{"formula": "Ta4Ni2C", "sg": "Fd-3m", "xc": "r2SCAN", "formation energy [eV per atom]": -0.47}
{"formula": "Ba4Ag3Zn", "sg": "Pmm2, #25", "xc": "r2SCAN+rVV10", "formation energy [eV per atom]": -0.21}
{"formula": "In3AlSb4", "sg": "I-42m, #121", "xc": "HSE06", "computed band gap [eV]": 0.84}
{"formula": "Sr5Ta4O15", "sg": "P-3m1, #164", "xc": "r2SCAN", "shear modulus [GPa]": 63, "Young's modulus [GPa]": 164}
{"formula": "chalcopyrite CuAlTe2", "case": "temperature: 300, mass of: Al, mass: 150.0", "xc": "Boltzmann equation in the hybrid HSE06, with Al's mass set to 150", "mean lattice thermal conductivity at 300 K by the Boltzmann equation in HSE06, with one element's mass changed [W/(m K)]": 8.14, "lattice thermal conductivity in its best direction at 300 K by the Boltzmann equation in HSE06, with one element's mass changed [W/(m K)]": 8.82, "lattice thermal conductivity in its worst direction at 300 K by the Boltzmann equation in HSE06, with one element's mass changed [W/(m K)]": 7.80, "ratio of the best direction's lattice thermal conductivity to the worst's at 300 K by the Boltzmann equation in HSE06, with one element's mass changed": 1.13, "mean lattice thermal conductivity with one isotope of each element at 300 K by the Boltzmann equation in HSE06, with one element's mass changed [W/(m K)]": 8.22, "mean width of the phonons, as a share of their frequency, at 300 K by the Boltzmann equation in HSE06, with one element's mass changed [%]": 1.22}
{"formula": "TmIr3B2", "sg": "P6/mmm, #191", "xc": "r2SCAN", "mean ε2 of the transitions between bands from 800 to 2500 nm": 31.2, "mean absorption of a small sphere in water from 700 to 1350 nm [μm² per μm³]": 4.8, "mean absorption of a small sphere in water from 400 to 700 nm [μm² per μm³]": 14.7}
{"formula": "orthorhombic CaTiO3", "sg": "Pnma", "xc": "DD-r2SCANH", "computed band gap [eV]": 4.32, "measured": "band gap = 3.4 eV"}
{"formula": "CaVO2", "sg": "Fd-3m", "xc": "r2SCAN+U", "computed least direct gap [eV]": 2.09}
{"formula": "In4AsP3", "sg": "Amm2, #38", "xc": "an optimally tuned hybrid with spin-orbit coupling", "computed band gap [eV]": 1.05}
{"formula": "HgP2", "sg": "P6_3/mmc, #194", "xc": "optB86b-vdW", "computed band gap [eV]": 0.46}
{"formula": "NaNb5Se8", "sg": "C2/m, #12", "xc": "r2SCAN", "bulk modulus [GPa]": 70}
{"formula": "La2YC6", "sg": "C2/m, #12", "xc": "r2SCAN, from the optical spectrum", "plasma energy of the free electrons [eV]": 5.75}
{"formula": "Li7In2", "sg": "P-3m1", "case": "(10-11) surface", "xc": "r2SCAN", "work function [eV]": 2.93}
{"formula": "Sb3AsS6", "sg": "Pmc21", "xc": "HSE06", "computed least direct gap [eV]": 1.48}
{"formula": "Ti3Mo3B4", "sg": "Amm2, #38", "case": "(011) facet", "xc": "r2SCAN", "surface energy [J/m²]": 3.58}
{"formula": "BaAu4Ga4", "sg": "P4_2/nmc, #137", "xc": "r2SCAN", "shear modulus [GPa]": 14, "Young's modulus [GPa]": 40}
{"formula": "Gd4AsSe3", "sg": "I4/mmm, #139", "xc": "r2SCAN", "shear modulus [GPa]": 47, "Young's modulus [GPa]": 117}
{"formula": "MgGa2SnN4", "sg": "I-42m", "xc": "r2SCAN", "computed least direct gap [eV]": 1.64}
{"formula": "Zr5Sn3N", "sg": "P63/mcm", "xc": "Eliashberg theory (on r2SCAN's linear response, with PBEsol's spin-orbit correction)", "product of λ and the phonons' mean square energy in r2SCAN, with any correction for spin-orbit coupling [meV²]": 195, "logarithmic mean energy of the phonons that couple in r2SCAN, with any correction for spin-orbit coupling [meV]": 16.0}
{"formula": "half-Heusler ScNiBi", "sg": "F-43m, #216", "case": "(100) facet, spin polarisation off", "xc": "r2SCAN+rVV10", "surface energy [J/m²]": 1.55}
{"formula": "BeGa2Te4", "sg": "I-4", "xc": "r2SCANh", "electronic permittivity": 8.32, "lowest optical vibration at Γ [cm⁻¹]": 70, "highest vibration at Γ, with the longitudinal shift [cm⁻¹]": 457}
{"formula": "TlFeBr3", "sg": "Pnma, #62", "xc": "Meep, on r2SCAN with the gap of HSE06", "wire-grid extinction ratio at 365 nm [dB]": 0.1, "wire-grid transmittance at 365 nm [%]": 96}
{"formula": "Cu2CdO4", "sg": "I41/a", "case": "(213) surface", "xc": "r2SCAN+U+rVV10", "remark": "may be polar", "surface energy [J/m²]": 1.71}
{"formula": "CdGa4P4S", "sg": "R3m, #160", "xc": "HSE06", "computed band gap [eV]": 2.35}